Compound  Space group  Case  Functional  Remark  γ_surf [J m⁻²]  measured
cubic Cs2GeF6 (110)  Fm-3m, cubic  13.0 Å film  MS2  doubtful: it includes the strain energy of another functional's geometry  0.15  -
CuPt-ordered In0.5Al0.5P (11-20)  -  6.0 Å film  PBEsol  -  0.85  -
monoclinic ordered Ga0.6Al0.4P (010)  Cm, monoclinic  5.7 Å film  PBE  doubtful: it includes the strain energy of another functional's geometry  0.85  -
trigonal HgTe (10-10)  P3221, trigonal  5.5 Å film  r2SCAN  doubtful: it includes the strain energy of another functional's geometry  0.38  -
hexagonal GaRu3 (0001)  P63/mmc, hexagonal  4.3 Å film  LDA  doubtful: it includes the strain energy of another functional's geometry  2.09  -
Mo  Im-3m  (001) surface, 7.8 Å film  PBEsol  -  3.69  Mo (Im-3m): mean surface energy = 1.96 J/m² (solid-vapor, at the melting point)
trigonal AlNiCo (11-20)  P3m1, trigonal  6.5 Å film  PBE  doubtful: it includes the strain energy of another functional's geometry  1.74  -
orthorhombic MnW (010)  Cmmm, orthorhombic  8.6 Å film  PET-OMat-S (machine-learned potential)  -  2.80  -
3C-AlN (110)  -  7.7 Å film  PBE  doubtful: it includes the strain energy of another functional's geometry  2.30  -
CaCl2-type CaBr2 (001)  -  10.8 Å film  PBEsol  -  0.36  -
monoclinic ordered CoGe0.5Si0.5 (001)  P21, monoclinic  9.1 Å film  PBEsol  doubtful: it includes the strain energy of another functional's geometry  2.23  -
orthorhombic Ga3P2As (010)  Imm2, orthorhombic  5.9 Å film  PBE  -  0.77  -
monoclinic ordered CdSe0.4Te0.6 (010)  Cm, monoclinic  9.1 Å film  bond-order (force field)  -  0.63  -
tetragonal HfSiSe (100)  P4/nmm, tetragonal  5.3 Å film  CHGNet 0.3.0+D3(BJ) (machine-learned potential)  -  1.60  -
orthorhombic IrTiO4 (010)  Cmmm, orthorhombic  9.8 Å film  PBE  -  0.84  -
orthorhombic NiPdSi2 (100)  Pmn21, orthorhombic  5.1 Å film  r2SCAN  doubtful: it includes the strain energy of another functional's geometry  1.51  -
cubic RuMoSi (110)  F-43m, cubic  10.2 Å film  PET-OMat-S (machine-learned potential)  -  2.29  -
TaGe2  P6222  (0001) surface, 13.5 Å film  PBEsol  -  2.00  -
monoclinic ordered W0.4Mo0.6 (100)  C2/m, monoclinic  6.4 Å film  PBEsol  -  3.51  -
rhombohedral ordered MgS0.5Se0.5 (11-20)  R3m, rhombohedral  6.2 Å film  PBEsol+D3(BJ)  doubtful: it includes the strain energy of another functional's geometry  0.81  -
monoclinic NiRuGe2 (100)  P21, monoclinic  9.5 Å film  PBE  -  1.40  -
ScGaN2  Fd-3m  (001) surface, 10.9 Å film  PBEsol  -  1.08  -
rhombohedral Sn2NaAs2 (11-20)  R-3m, rhombohedral  4.1 Å film  CHGNet 0.3.0 (machine-learned potential)  -  0.25  -
rhombohedral ordered Hg0.5Zn0.5Te (11-20)  R3m, rhombohedral  9.1 Å film  PBE  -  0.13  -